Simulation summary

GGA-PBEsol gives InGa2B2P5 (I-4m2) an orientationally averaged effective hole mass (harmonic average) of 0.227 m_e, a shear modulus (VRH average) of 63.30 GPa, an isotropic Young's modulus in the Voigt–Reuss–Hill (VRH) scheme of 157.7 GPa, an elastic constant C11 of 192.4 GPa and an elastic constant C12 of 37.09 GPa.
r²SCAN predicts that Li4TaBiNbVO12 (R3) has an orientationally averaged effective hole mass (harmonic average) of 2.127 m_e.